First-principles data

According to DFT-r2SCAN, an In atom (with a share of the trapped electrons; neighbours O at 2.11, 2.12, 2.25 and 2.26 Å; nearest metal Ga at 2.67 Å; 3.15 Å from the defect) at interstitial H (charge -1; as a hydroxyl; nearest metals Ga at 2.3 Å, Ga at 2.5 Å, In at 2.5 Å, In at 3.2 Å and In at 3.2 Å) in In-Ga-O in the amorphous phase (In:Ga at. ratio 1:1) (remark: not checked against measurements; a learned potential made the glass; metals trap two of the electrons, and in HSE06 such forms are almost never as stable as charge +1; includes a lasting rearrangement of the glass; without the cell's charged background, about 0.2 eV higher per unit of positive charge; with the core hole its sign may differ) has an initial-state In 1s core-level binding energy shift relative to the In average in the defect-free film of -0.03 eV and an initial-state In 1s core-level shift (CLS) from the same atom's binding energy in the pristine structure of 0.06 eV.
According to LAK with a full core hole on r2SCAN geometries, an O atom (neighbours Zn at 1.82 Å (which has 3 O), Zn at 1.86 Å (4 O), Zn at 1.97 Å (4 O); 3.28 Å from the defect) at an O vacancy (charge 0; the missing O was bonded to 2 Ga and 2 Zn; nearest metals Ga at 1.4 Å, Ga at 1.6 Å, Zn at 2.3 Å, Zn at 2.8 Å and Zn at 2.9 Å) in amorphous Ga-Zn oxide (Ga:Zn = 1:1) (1 eV broadening, energy scale calibrated to ZnO's measured peak) (remark: not checked against measurements; a learned potential made the glass) has an O K-edge absorption cross section at the 1st of 2 peaks of 0.81 Mb and an O K-edge XAS intensity at the top of peak 2 of 2 (as a cross section) of 0.46 Mb.
At the rev-vdW-DF2 level, an ordered monolayer of the carboxylic acid C11H5F17O2 (R-COOH → RCOO* + ½ H2, R = 1H,1H,2H,2H-perfluorodecyl) on bare Rh(111) (3.22 molecules per nm², 2 per cell) (remark: this kind of calculation missed its lab check; such changes were mostly too negative) shows a work function difference (coated minus uncoated) of 0.45 eV.
At the rev-vdW-DF2 level, an ordered monolayer of C6H6O (R-OH → RO* + ½ H2, R = phenyl) on (100) face of bare copper (4.51 molecules per nm², 2 per cell) shows a mean number of adsorbate–substrate bonds of 2 per molecule and a mean bonding distance between oxygen in the molecule and copper in the surface of 2.01 Å.
According to r2SCAN+rVV10, the reaction Si-C + H2S → Si-SH + H-C of one molecule with one Si-C bond in amorphous SiOCN with 11% H (modelled as Si40O40N18C10H14) (at one 1.86 Å bond picked as typical, with the attacked Si bonded to 2 O, 1 N and 1 C, and the leaving C to 2 H and 2 Si at angles of 109°, 110° and 112° to the bond, at the transition state) (remark: the glass is a bond-switching model) has a Bader atomic charge Q of the attacked silicon centre of 3.08 e, a net atomic charge of the leaving C from Bader analysis of -1.14 e, a net Bader charge on the reacting molecule's S of -0.53 e and a net atomic charge of the transferred H from Bader analysis of 0.12 e.
According to LAK on r2SCAN geometries, an In atom (neighbours O at 2.01, 2.09, 2.13, 2.14 and 2.32 Å; nearest metal In at 3.13 Å; 2.61 Å from the defect) at interstitial H (charge +1; as a hydroxyl; nearest metals Zn at 2.6 Å, In at 2.6 Å, In at 2.7 Å, In at 2.7 Å and In at 2.8 Å) in In-Ga-Zn oxide (amorphous, 5:1:3 metal atomic ratio) (remark: such values missed their lab check, which had only other elements; a learned potential made the glass) has a ¹¹⁵In NMR quadrupolar coupling parameter C_Q of 238 MHz and an asymmetry parameter η of the electric field gradient tensor of 0.89.
According to B3LYP-D4/C-PCM, the second transition state (TS2) on the pathway in which HF$_{2}$⁻ attacks Si(OH)$_{3}$-Ge(SiH$_{3}$)$_{3}$ (a cluster representing SiGe) in water and breaks its Si–Ge bond (3 further explicit waters, etchant at 1 mol/L, associative path; at this point: Si-Ge breaks) has a Si(central)–Ge(leaving) bond length of 2.934 Å and an abs(ν$_{imag}$) of 63 1/cm.
According to DFT-HSE06, the nitrogen-vacancy–hydrogen complex near the interface of Si$_{3}$N$_{4}$-capped polar GaN (5.1 Å into the amorphous Si3N4 from interface 1, the Ga face, (0001), of GaN against Si3N4) (remark: one site in one model; the passivant doesn't stay bonded at the defect; its rebonding leaves an atom further out short of a bond; its depth differs with its charge) has a total spin magnetization in charge state +1 of 1 μ_B, a shortest bond distance from the H atom, to a neighbouring N, charge state +1 of 1.019 Å, an atomic charge of H in the intrinsic atomic orbital basis, charge state +1 of 0.31 e and a Hirshfeld spin population of the most spin-polarized atom, Si, charge state +1 of 0.53 μ_B.
According to B3LYP-D4/C-PCM, the aqueous oxidation of the Si-As bond of SiH2(OH)-AsH2 (a cluster model of arsenic-doped silicon) by H2O2 with NH3 (3 further explicit waters, etchant at 1 mol/L, its parts already together, multistep oxidation) (remark: this method missed its lab check) has a Gibbs free energy increase at 25 °C between the two points that define the ωB97M-V barrier of 48.0 kJ mol⁻¹.
According to DFT-r2SCAN, a hydroxyl's H at interstitial H (charge -1; with two electrons trapped on metals) in amorphous In-Ga-Zn oxide (In:Ga:Zn = 1:3:6) (remark: such values missed their lab check, which had only other elements; a learned potential made the glass; some sites may ionize in a larger cell; some sites include a lasting rearrangement of the glass; most sites are probably less stable than at charge +1) has a mean magnitude of the ²H quadrupolar coupling constant C_Q over 32 sites of 0.245 MHz, a lowest absolute value of C_Q(²H) across 32 sites of 0.185 MHz, a maximum magnitude of the ²H quadrupolar coupling constant C_Q over 32 sites of 0.302 MHz, a ²H NQCC (C_Q) magnitude scatter (1σ, N = 32 sites) of 0.035 MHz, a magnitude of the ²H NQCC C_Q, 7-site average for O–H groups bound through O to 1 Ga and 1 Zn of 0.258 MHz and a magnitude of the ²H NQCC C_Q, 9-site average for O–H groups bound through O to 1 Ga and 2 Zn of 0.240 MHz.
At the r2SCAN + one-dimensional multiphonon theory with HSE06 coupling level, Rh$_{Ga}$ in cubic GaAs (net spin 2 μB at charge 0 and 3 μB at charge -1) (remark: the spin is unsure; the carrier changes its orbital on the way; from an extrapolated curve; other routes probably dominate; such values missed their lab check badly, and real capture can be far faster) shows a hole-capture cross section of the -1 charge state at 300 K, direct multiphonon process of 1e-19 cm².
According to HSE06 ΔSCF on r2SCAN geometries, a nearest-neighbor Mg$_{Ga}$–V$_{P}$ pair in 3C-GaP (charge -2, atom: P with 3 Ga at 2.32 to 2.34 Å and 1 Mg at 2.52 Å, 2.5 Å from the defect) (remark: such values missed their lab check, which had only other elements; one k-point can split like atoms by about 0.3 eV) has a P 2p core-level shift (CLS) referenced to the ideal bulk crystal of -1.08 eV.
According to DFT-HSE06, Ca on Zr's site next to Cl on O's site in monoclinic ZrO2 (P21/c) (charge -2, spin 1/2, on the O site with 3 Zr at a mean 2.09 Å, about C1 symmetry, nucleus: Zr with 7 O at 2.07 to 2.29 Å, 3.11 Å from the atom with the most spin) (remark: hardly checked against measurements for such a metal; much of the isotropic part may be the PAW potential's error; the isotropic part is numerically unsure by about 3 MHz; the orbital term is left out, and may be large; the isotropic part lacks core polarization) has a ⁹¹Zr isotropic hyperfine coupling constant of 31.6 MHz.
At the DFT-r2SCAN level, a Zn atom (bonded to 4 O; 3.75 Å from the defect) at interstitial H (charge -1; as H on metal; nearest metals Zn at 1.6 Å, Zn at 1.7 Å, Zn at 2.8 Å, Zn at 3.1 Å and Zn at 3.2 Å) in In-Zn-O in the amorphous phase (In:Zn at. ratio 1:3) (remark: not checked against measurements; a learned potential made the glass; usually not the lowest form at this charge; includes a lasting rearrangement of the glass; without the cell's charged background, about 0.2 eV higher per unit of positive charge; with the core hole its sign may differ) shows an initial-state Zn 1s core-level binding energy shift relative to the Zn average in the defect-free film of 0.11 eV and an initial-state Zn 1s core-level shift (CLS) from the same atom's binding energy in the pristine structure of 0.42 eV.
At the CCSD(T) with measured sublimation enthalpies level, the reaction Ir(EtCp)(chd)(g) + 3/2 O3(g) → Ir(s) + cyclo[C(CHCH3)CHCHCHCH](g) + C6H6(g) + 3/2 O2(g) + 3/2 H2O(g) (chd: 1,3-cyclohexadiene) shows a ΔH$_{rxn}$(298 K) of -5.17 eV.
According to transition-state theory on r2SCAN+rVV10 with PBEsol's prefactor, a single Cu adatom on Ta(110) with Cr in a quarter of its top layer (remark: not checked against measurements; the added element's arrangement is assumed) has a k$_{hop}$ per path along the easiest direction (T = 25 °C) of 9600 s⁻¹, a k$_{hop}$ per path along the easiest direction (T = 100 °C) of 450000 s⁻¹, a k$_{hop}$ per path along the easiest direction (T = 250 °C) of 3.6e+07 s⁻¹ and a k$_{hop}$ per path along the easiest direction (T = 400 °C) of 4.1e+08 s⁻¹.